Calculated properties

r2SCAN shifted to the HSE06 gap predicts that PbFCl-type YOCl has a long-wavelength refractive index of 1.97, an ε∞ of 3.86, a RI at 589 nm of 2.00, a static electronic birefringence of 0.043, a birefringence value (Δn) at λ = 589 nm of 0.046 and a V-number of 45.
r2SCAN shifted to the HSE06 gap predicts that Sr3MoO6 [#148] has a long-wavelength refractive index of 2.01, an ε∞ of 4.05, a RI at 589 nm of 2.09, a static electronic birefringence of 0.027, a birefringence value (Δn) at λ = 589 nm of 0.030 and a V-number of 18.
r2SCAN shifted to the HSE06 gap predicts that Ba6W2ON6 [#148] has a long-wavelength refractive index of 2.42, an ε∞ of 5.84, a RI at 589 nm of 2.28, a static electronic birefringence of 0.235, a birefringence value (Δn) at λ = 589 nm of 0.395 and a direct optical absorption onset E_onset at 1 μm⁻¹ of 1.78 eV.
r2SCAN shifted to the HSE06 gap gives Rb2TlHoF6 [#87] a long-wavelength refractive index of 1.54, an ε∞ of 2.38, a RI at 589 nm of 1.56, a static electronic birefringence of 0.006, a birefringence value (Δn) at λ = 589 nm of 0.006 and a V-number of 46.
r2SCAN+rVV10 shifted to the HSE06 gap predicts that Li2CaCeTe4 [#10] has a long-wavelength refractive index of 2.87, an ε∞ of 8.26, a RI at 589 nm of 3.88, a static electronic birefringence of 0.187, a birefringence value (Δn) at λ = 589 nm of 0.328 and a direct optical absorption onset E_onset at 1 μm⁻¹ of 1.58 eV.
r2SCAN shifted to the HSE06 gap gives MgZnF4 [#30] a long-wavelength refractive index of 1.44, an ε∞ of 2.08, a RI at 589 nm of 1.45, a static electronic birefringence of 0.011, a birefringence value (Δn) at λ = 589 nm of 0.012 and a V-number of 110. As measured, MgZnF4 (phase not stated) has a refractive index of 1.4 (at 589 nm, middle principal value).
r2SCAN shifted to the HSE06 gap predicts that Ca3MoO6 [#12] has a long-wavelength refractive index of 2.12, an ε∞ of 4.50, a RI at 589 nm of 2.21, a static electronic birefringence of 0.050, a birefringence value (Δn) at λ = 589 nm of 0.064 and a V-number of 17.
r2SCAN+U+rVV10 shifted to the HSE06 gap predicts that MnF5 [Pnma] has a long-wavelength refractive index of 1.92, an ε∞ of 3.68, a RI at 589 nm of 2.27, a static electronic birefringence of 0.330, a birefringence value (Δn) at λ = 589 nm of 0.609 and a direct optical absorption onset E_onset at 1 μm⁻¹ of 2.18 eV.